compound	system	theory	remark	defect-induced increase in the s-electron population of the atom's sphere
amorphous InGaZnO₄ with a low mass density of 5.24 g cm⁻³	Ga atom (with a share of the trapped electrons; neighbours O at 1.85, 1.85 and 1.87 Å; nearest metal Zn at 2.55 Å; 1.63 Å from the defect) at an O vacancy (charge 0; the missing O was bonded to 1 Ga and 2 Zn; nearest metals Zn at 1.4 Å, Zn at 1.6 Å, Ga at 1.6 Å, Zn at 3.5 Å and Ga at 3.6 Å)	DFT-r2SCAN	a learned potential made the glass	0.05